Computed values

When an ultrathin sheet of Hf₄S₇Se in Cm (1 layer thick) is calculated with HSE06+D3(BJ) (remark: doubtful), the mean electron effective mass is 0.43 electron masses.
When a Mn_{Al} center in γ′-trinickel aluminide (1 out of 8) is calculated with r2SCAN meta-GGA, the lattice constant a is 3.531 Å, the mean distance from the doped site to its 12 nearest neighbours is 2.508 Å and the change in volume per atom is 0.374 %.